First-principles data

When the band of the Si-O stretch of OH bonded to Si (mixed with the motion of the slab's own bonds; the higher in wavenumber of 2 such; 3 modes per cell) at the reacting site before the step O-Hf(C5H5)2Cl* + H2O → O-Hf(C5H5)2(OH)* + HCl (earlier: HfCp2Cl2 binds at O-H and loses Cl as HCl) on α-cristobalite SiO2(101) with 4.9 single silanols per nm² (1.6 nm² cell) is calculated with PBEsol (remark: such values missed their lab check in r2SCAN+rVV10), the intensity-weighted band center in the harmonic approximation is 936 cm-1. When a Si atom (bonded to 3 Cl and Si) of intact adsorbed Si2Cl6 on a-HfO₂ with OH coverage of 6.7 nm⁻² (coverage 0.84 per nm²) is calculated with r2SCAN+rVV10 (remark: one small patch, and a learned potential made the glass; at best metastable, as a reacted form is lower), the smallest bonded Si–Cl distance is 2.04 angstrom, the maximum bond distance r_max(Si–Cl) is 2.11 angstrom, the length of the Si–Si bond is 2.37 angstrom and the height above the topmost non-hydrogen atom of the adsorbate-free surface is 2.3 angstrom. When the 48 Zn atoms in a-InZnO (In:Zn = 1:2) (defect-free, quenched sample 5) is calculated with r²SCAN (remark: such values missed their lab check; a learned potential made the glass), the average absolute nuclear quadrupole coupling constant C_Q of ⁶⁷Zn across all sites is 19.3 MHz, the average absolute ⁶⁷Zn NQCC (C_Q) across the 42 sites bonded to 4 O atoms is 19.6 MHz and the average absolute ⁶⁷Zn NQCC (C_Q) across the 6 sites bonded to 5 O atoms is 17.9 MHz. We ran PBEsol ΔSCF on r2SCAN+rVV10 geometries on an N atom (bonded to 2 C and Si, and to Si of the surface; one of 2 alike) of intact adsorbed SiH2(NEt2)2 on bare Si(100), with buckled dimers (p(2×2)) (coverage 0.42 per nm²) (remark: not checked against measurements; partly dissociated, with a bond stretched by over 18%; at best metastable, as a reacted form is lower) and found that its ΔE_B(N 1s) vs. N bonded to 2 C and Si in gas-phase SiH2(NEt2)2 is 0.35 eV. When P substituting for Co at the Σ9 (221)[1-10] symmetric tilt grain boundary in fluorite CoSi2 (0.79 solute atoms per nm²) is calculated with r²SCAN (remark: not checked against measurements; the solute's site lies off the boundary plane), the segregation energy from the same sort of site in bulk CoSi₂ (negative if bound) at the most stable site is 0.06 eV. When an O atom (bonded to 2 Ga and 1 Zn; 3.52 Å from the defect) at interstitial H (charge -1; as a hydroxyl; nearest metals Ga at 2.4 Å, Ga at 2.6 Å, Ga at 2.9 Å, Zn at 3.0 Å and Ga at 3.1 Å) in a-GaZnO (Ga:Zn = 2:1) is calculated with r²SCAN (remark: not checked against measurements; a learned potential made the glass; metals trap two of the electrons; without the cell's charged background, about 0.2 eV higher per unit of positive charge; with the core hole its sign may differ), the ΔE_B(O 1s, initial state) with respect to the pristine-film O average is -0.01 eV and the O 1s binding energy shift in the initial-state approximation, relative to the same atom without the defect is 0.00 eV. When an In atom (bonded to 6 O at 2.12 to 2.25 Å; 4.1 Å from the defect's centre; 4.1 Å into the amorphous InGaZn4O7 from the interface) at a Zn vacancy with added H (charge -1; 1.4 Å into the amorphous InGaZn4O7 from the interface) in a stack of amorphous HfO₂ film on amorphous InGaZn₄O₇ is calculated with HSE06 ΔSCF (remark: atoms' shifts narrowly missed their lab check; one small model of the interface; includes a wider rearrangement of the stack; the passivant doesn't stay bonded at the defect), the In 3d chemical shift relative to the same atom in the absence of the defect is -0.63 eV. When a C atom (in C10H14IrO4; bonded to O and 2 C; C-O 1.25 Å, C-C 1.42 to 1.52 Å; one of 2 alike) of the adsorbed product of the step O-H* + Ir(acac)3 → O-Ir(acac)2* + Hacac on hydroxylated α-Al₂O₃(0001) (15.3 bridging OH/nm²) (coverage 0.73 per nm²) is calculated with HSE06 ΔSCF on r2SCAN+rVV10 geometries (remark: its lab check passed, but had no case like this; the product may have lower forms), the C 1s binding energy (referenced to the vacuum level of the adsorbate-free surface, calibrated to one measured line) is 290.47 eV. We ran r2SCAN+rVV10 on a 3-atom Sn cluster on β-Si3N4(10-10) with 4.5 NH2 and 4.5 NH per nm² (lowest heaped or upright form) (remark: may include a change of the surface itself) and found that its minimum Sn-Sn interatomic distance in the cluster is 2.73 angstrom, its minimum distance to surface N atoms is 2.35 angstrom, its cluster net charge from Bader analysis is -0.11 e, its cluster-projected net spin moment, Hirshfeld scheme is 0.0 μ_B and its E_adh, frozen free-cluster reference (positive = bound) is 1.11 eV. We ran r2SCAN+rVV10 on Ca-doped, O-deficient Pca2_1 HfO₂ with Ca on 3.12% of cation sites and O vacancies on 1.56% (charge-compensating) plus 3.12% (uncompensated) of the O sites (stress-free, one quasi-random Hf31CaO61 cell, uniform polarization reversal with the polar and spacer layers swapping roles) (remark: not checked against measurements) and found that its polarisation switching barrier is 69.6 meV per formula unit, its energy of the switched state relative to the initial state, with the dopant sites unchanged is 32.8 meV per formula unit and its ½ΔP on switching, c-axis component is 50.5 μC/cm². We ran PBEsol on r2SCAN geometries on the In_Si defect in palladium silicide (Pd₂Si) (P6̄2m) (the lowest of the inequivalent sites) (remark: not checked against measurements) and found that its heat of solution of indium (references: bulk In and bulk Si) is 0.85 eV. We ran LAK on r2SCAN geometries on an O atom (bonded to 3 In and 1 Zn; 3.78 Å from the defect) at interstitial H (charge -1; as a hydroxyl; nearest metals Zn at 2.3 Å, Zn at 2.3 Å, Zn at 2.5 Å, Zn at 2.6 Å and Zn at 2.8 Å) in amorphous phase of In-Ga-Zn-O with 2:1:3 cation stoichiometry (remark: such values missed their lab check; a learned potential made the glass; metals trap two of the electrons, and in HSE06 such forms are almost never as stable as charge +1; includes a lasting rearrangement of the glass) and found that its NQCC C_Q for ¹⁷O is -2.19 MHz. When I41/amd TiO₂ (anatase) as a freestanding (101) slab 6 cation layers thick (2×1 cell, bare, doped with 1 Be for Ti and 1 O vacancy per 39 Å² cell, dopants in the outermost cation layer) is calculated with PBEsol on r2SCAN+rVV10 geometries (remark: the same calculation in r2SCAN+rVV10 missed its lab check), the Be segregation energy from the middle of the slab, negative values favourable is -0.792 eV per Be. When the Mo_Ga defect in beta-gallium oxide (tetrahedral Ga site, charge +1, 2 unpaired electrons, no free-carrier scattering, averaged over directions) is calculated with r2SCAN + T-matrix and Boltzmann transport (remark: this method missed its lab check on dopants that give free carriers; the defect's scattering is probably a little low; leaves out scattering by the defect's spin or reorientation), the critical defect concentration for a 10% drop in κ_L at 300 K is 1.5e+19 cm⁻³ and the critical defect concentration for a 50% drop in κ_L at 300 K is 3.6e+20 cm⁻³. When an O atom (bonded to 2 Ga and 1 Zn; 3.00 Å from the defect) at an O vacancy (charge 0; the missing O was bonded to 1 Ga and 3 Zn; nearest metals Zn at 1.6 Å, Ga at 1.6 Å, Zn at 2.4 Å, Zn at 2.4 Å and Ga at 3.2 Å) in a-GaZnO (Ga:Zn = 1:5) is calculated with r²SCAN (remark: not checked against measurements; a learned potential made the glass; with the core hole its sign may differ), the ΔE_B(O 1s, initial state) with respect to the pristine-film O average is 0.14 eV and the O 1s binding energy shift in the initial-state approximation, relative to the same atom without the defect is 0.01 eV. When V in solid solution in zirconium diboride (ZrB₂) (P6/mmm) (rich limits set by the pure elements or spontaneous vacancies, ignoring other compounds) is calculated with PBEsol on r2SCAN geometries (remark: the same calculation in r2SCAN missed its lab check; may not be converged with the cell's size; this route is in doubt), the equilibrium activation energy Q for diffusion via Zr vacancies in the Zr-rich limit, measured from its lowest-energy site is 11.11 eV and the activation energy for Zr-vacancy-mediated diffusion at equilibrium under B-rich conditions, referenced to the most stable site is 7.87 eV. When (0001) cleavage of gallium selenide (GaSe) (P6₃/mmc) (β-GaS-type structure, cut between atomic planes 3.31 Å apart, with Se outermost on both sides) is calculated with r2SCAN+rVV10, the energy per unit area to pull the two half-crystals rigidly apart by 1.4 Å is 0.125 J m⁻², the energy per unit area to pull the two half-crystals rigidly apart by 1.9 Å is 0.159 J m⁻², the energy per unit area to pull the two half-crystals rigidly apart by 2.6 Å is 0.189 J m⁻², the energy per unit area to pull the two half-crystals rigidly apart by 3.6 Å is 0.213 J m⁻² and the decohesion energy for complete rigid separation is 0.243 J m⁻². We ran r2SCAN ΔSCF on r2SCAN+rVV10 geometries on a surface Cu atom (bonded to 2 O; 0.9 Å below the adsorbate-free surface's top heavy atom; one of 2 alike) beside reacted trisilylamine (split into H8NSi3 (on Cu and O) and H (on Cu)) on bare Cu2O(111) (coverage 0.81 per nm²) (remark: its lab check passed, but had no case like this; another termination may be more stable; the surface is metastable, as it has a lower form; its calibration, in a metal, may not carry over; other products may be lower; less sure for a transition metal in a compound) and found that its Cu 2p3/2 binding energy (referenced to the vacuum level of the adsorbate-free surface, calibrated to one measured line) is 937.62 eV. We ran binary-encounter-Bethe (BEB) theory on G0W0 levels//ωB97X-D3(BJ) on gaseous SbCl (name: antimony monochloride) (remark: this method missed its lab check) and found that its maximum of the total ionization cross section σ_ion(E) for electron collisions is 8.63 Å². We ran HSE06 on an Al vacancy near the interface of Al2O3 on Al0.25Ga0.75N(0001) (3.4 Å into the Al0.25Ga0.75N from interface 1, the Ga face, (0001), of Al0.25Ga0.75N against Al2O3, at a site bonded to 4 N) (remark: one site in one model; a metastable level; the defect moves or rebonds away from this site; this method missed its lab check; includes rebonding) and found that its E_T,vert(+3→+2) − E_V(Al₀.₂₅Ga₀.₇₅N) is 2.09 eV, its reorganization energy in the final charge state, q = +3 → +2 is 1.19 eV, its E_T,vert(+2→+3) − E_V(Al₀.₂₅Ga₀.₇₅N) is 0.00 eV, its reorganization energy in the final charge state, q = +2 → +3 is 0.90 eV and its configuration-coordinate difference ΔQ between the +3 and +2 charge states is 6.8 amu^½ Å. When O diffusion into the Co/Si-terminated CoSi(100) surface (the most weakly bound atom of an adsorbed layer of 10.3 O atoms/nm² (8 per cell), with the others left on the surface, from its most stable site on the surface to that up to 2.15 Å deep) is calculated with RPBE on rescaled rev-vdW-DF2 geometries (remark: not checked against measurements; metastable, as a structure with a displaced host atom lies lower; the highest saddle may be that of a move along the surface; the saddle leads to a state with another adatom moved), the overall energy barrier without zero-point correction is 1.46 eV. We ran HSE06 on r2SCAN geometries on an O atom (bonded to 1 Ga and 3 Zn; 3.65 Å from the defect) at interstitial H (charge +1; as a hydroxyl; nearest metals Zn at 2.2 Å, Zn at 2.4 Å, Ga at 2.4 Å, In at 2.7 Å and Zn at 2.8 Å) in amorphous phase of In-Ga-Zn-O with 1:3:6 cation stoichiometry (remark: such values missed their lab check; a learned potential made the glass) and found that its NQCC C_Q for ¹⁷O is 2.60 MHz. When gaseous ZnEt(SMe) (name: ethyl(methanethiolato)zinc) is calculated with binary-encounter-Bethe (BEB) theory on G0W0 levels//ωB97X-D3(BJ) (remark: not checked against measurements), the peak position of the electron-impact ionization cross section is 71 eV. When a SrTiO₃-based perovskite alloy with 6 Ca on the Sr sublattice and 6 Hf on the Ti sublattice per 8 formula units (one quasi-random cell, stress-free, space group P1) is calculated with DD-PBE0 on r2SCAN+rVV10 geometries (remark: not checked against measurements), the calculated energy band gap is 5.21 eV.